First-principles data

We ran PET-MAD-S 1.6 (machine-learned potential) on the RaAs2O6(10-11) surface (space group No. 162) (3.5 Å thick layer) and found that its surface energy is 0.42 J/m².
We ran DFT (r2SCAN) on a (0 0 1) slab of PbZrO3 (lead(II) zirconate) (space group No. 14) (11.3 Å thick layer) and found that its surface energy is 0.62 J/m².
We ran PET-OMAD-S (machine-learned potential) on the (110) surface of Hf4MoPd3 (space group P4/mmm) (9.2 Å film) and found that its surface energy is 1.73 J/m².
When the Zr5In(0 1 0) surface (space group No. 65) (13.6 Å thick layer) is calculated with MACE-MPA-0 (machine-learned potential), the surface energy is 1.56 J/m².
We ran DFT (PBEsol) on the Na2TlPO4(1 0 0) surface (space group No. 121) (5.6 Å thick layer) and found that its surface energy is 0.40 J/m².
We ran DFT-LDA on the (101) surface of Ba4SrZn5 (space group P4/mmm) (11.6 Å film) and found that its surface energy is 1.05 J/m².
We ran HSE12 on the La2AsTe(11-20) surface (space group No. 166) (11.0 Å thick layer) (remark: doubtful: it includes the strain energy of another functional's geometry) and found that its surface energy is 0.97 J/m².
We ran HISS on the Pd2AuBi4(10-11) surface (space group No. 166) (11.8 Å thick layer) (remark: doubtful: it includes the strain energy of another functional's geometry) and found that its surface energy is 0.46 J/m².
We ran DFT (r2SCAN) on the CrZn4(1 1 0) surface (space group No. 87) (8.4 Å thick layer) and found that its surface energy is 1.04 J/m².
We ran DFT (r2SCAN) on the RuRhCoAl(11-20) surface (space group No. 156) (8.2 Å thick layer) and found that its surface energy is 2.27 J/m².
When the BaSbAs(11-20) surface (space group No. 156) (7.2 Å thick layer) is calculated with r2SCAN+SOC (remark: doubtful: it includes the strain energy of another functional's geometry), the surface energy is 0.33 J/m².
We ran DFT (r2SCAN) on the TiMn2Al(1 1 0) surface (space group No. 225) (6.2 Å thick layer) (remark: doubtful) and found that its surface energy is 1.82 J/m².
We ran PBEsol+D3(BJ) on the (0001) surface of Au (space group R-3m) (4.8 Å film) (remark: doubtful: it includes the strain energy of another functional's geometry) and found that its surface energy is 1.70 J/m². Experiment gives Au (Fm-3m) a mean surface energy of 1.39 J/m² (at the melting point).
We ran DFT (PBEsol) on the Cs2IrFCl5(1 0 0) surface (space group No. 107) (3.6 Å thick layer) and found that its surface energy is 0.14 J/m².
We ran hybrid DFT (HSE06) on the Y4RuNi3(1 1 0) surface (space group No. 123) (4.7 Å thick layer) (remark: doubtful: it includes the strain energy of another functional's geometry) and found that its surface energy is 1.17 J/m².
We ran DFT (PBEsol) on the MnFe3Co(0 1 0) surface (space group No. 65) (9.9 Å thick layer) and found that its surface energy is 2.70 J/m².
When the Ti4Ru5Ge(1 0 1) surface (space group No. 123) (11.9 Å thick layer) is calculated with hybrid DFT (HSE06) (remark: doubtful: it includes the strain energy of another functional's geometry), the surface energy is 3.09 J/m².
We ran r2SCAN+D4 on the Cd5STe4(0 1 0) surface (space group No. 8) (6.8 Å thick layer) (remark: doubtful: it includes the strain energy of another functional's geometry) and found that its surface energy is 0.38 J/m².
When the CaLa2Cu3(1 1 0) surface (space group No. 123) (10.0 Å thick layer) is calculated with DFT (r2SCAN), the surface energy is 0.76 J/m².
When the Li2UN2(11-20) surface (space group No. 164) (6.9 Å thick layer) is calculated with DFT (PBEsol), the surface energy is 1.33 J/m².
When a (0 1 0) slab of SrZnO2 (strontium zincate) (space group No. 62) (5.0 Å thick layer) is calculated with DFT (r2SCAN), the surface energy is 1.56 J/m².
We ran MACE-MPA-0 (machine-learned potential) on the (11-20) surface of CsCeS2 (space group R-3m) (4.2 Å film) and found that its surface energy is 0.37 J/m².
When the CoCuSn4(11-20) surface (space group No. 166) (6.6 Å thick layer) is calculated with DFT (r2SCAN), the surface energy is 0.76 J/m².
We ran DFT (PBEsol) on the Ag9Cu(1 0 1) surface (space group No. 83) (10.1 Å thick layer) and found that its surface energy is 1.26 J/m².
When the (110) surface of quaternary Heusler CrFeCoGe (space group F-43m) (4.0 Å film) is calculated with DFT (PBEsol) (remark: doubtful), the surface energy is 2.14 J/m².
We ran BEEF-vdW on the Ti5VRh6(0 0 1) surface (space group No. 71) (6.0 Å thick layer) (remark: doubtful: it includes the strain energy of another functional's geometry) and found that its surface energy is 2.08 J/m².
When the WNi2(10-10) surface (space group No. 191) (3.5 Å thick layer) is calculated with PBEsol+SOC, the surface energy is 3.10 J/m².
When the Mg3RhCu2(10-10) surface (space group No. 164) (3.8 Å thick layer) is calculated with hybrid DFT (HSE06) (remark: doubtful: it includes the strain energy of another functional's geometry), the surface energy is 1.17 J/m².
We ran optB88-vdW on the V5Ge(0 1 0) surface (space group No. 65) (18.4 Å thick layer) (remark: doubtful: it includes the strain energy of another functional's geometry) and found that its surface energy is 3.09 J/m².
When the (001) surface of Ta2TiO6 (space group P42/mnm) (4.4 Å film) is calculated with r2SCAN+rVV10 (remark: doubtful: it includes the strain energy of another functional's geometry), the surface energy is 2.36 J/m².
We ran hybrid DFT (HSE06) on the TaGeSb(1 0 0) surface (space group No. 129) (5.6 Å thick layer) (remark: doubtful: it includes the strain energy of another functional's geometry) and found that its surface energy is 1.78 J/m².
When the Zr2MoGe2(1 0 0) surface (space group No. 127) (13.6 Å thick layer) is calculated with HISS+SOC (remark: doubtful: it includes the strain energy of another functional's geometry), the surface energy is 2.65 J/m².